A Zn atom (bonded to 4 O; to 5 O without the defect; 2.03 Å from the defect) at an O vacancy (charge +2; the missing O was bonded to 1 In, 1 Ga and 2 Zn; nearest metals Zn at 2.0 Å, Ga at 2.1 Å, In at 2.3 Å, Zn at 2.8 Å and Zn at 3.0 Å) in In-Ga-Zn oxide (amorphous, 5:1:6 metal atomic ratio) was studied in r²SCAN (remark: not checked against measurements; a learned potential made the glass; without the cell's charged background, about 0.2 eV higher per unit of positive charge; with the core hole its sign may differ), where its initial-state ΔBE(Zn 1s) vs. the Zn mean in the defect-free film equals 0.83 eV and its initial-state chemical shift of the Zn 1s XPS binding energy from the same atom's defect-free value equals 0.82 eV.
The reaction C4H7O2* + H* → nPrCOOH at a full inhibitor layer of butanoic acid (bound by nPrCOOH + OH* → C4H7O2* + H2O; 4.5 per nm²) on a-Al$_{2}$O$_{3}$ with a surface OH coverage of 7.2 per nm² (in-plane cell area 1.11 nm²) was studied in transition-state theory on HSE06-D3(BJ)//r²SCAN+rVV10 (remark: r2SCAN+rVV10 missed its lab check on layers' densities and losses; one patch of a glass that a learned potential made; the slab has a lower form), where its forward Arrhenius activation energy at 250 °C equals 1.23 eV, its 250 °C rate constant in the forward direction, as log10(k/s⁻¹) equals 1.4 and its log10 of the reverse rate constant in s⁻¹ at 250 °C equals 10.4.